compound	system	method	remark	result
amorphous HfO2 with 6.7 OH per nm², carrying the product of O-H* + Ru(EtCp)(dmpd) → O-Ru(EtCp)* + Hdmpd	reaction Ru(EtCp)* + H2 → RuH* + EtCpH, 1.19 nm² cell	HSE06-D3(BJ)//r2SCAN+rVV10	not checked against measurements; from a constrained structure, not a true saddle; one patch of a glass that a learned potential made; the reference surface relaxed to a lower form	energy barrier with respect to the adsorbed state 0.79 eV; apparent barrier (transition state vs. separated reactants) 0.56 eV
bare TiN(100)	reaction MoO2(acac)2 → MoO2(acac)* + acac* (MoO2(acac)2 = bis(acetylacetonato)dioxomolybdenum), 1.78 nm² cell	r2SCAN+rVV10	this method missed its lab check on barriers; a higher saddle may lie on the way; crowded by its periodic images; the adsorbed molecule has a nearly broken bond; the saddle may be that of another motion	energy barrier with respect to the adsorbed state 0.96 eV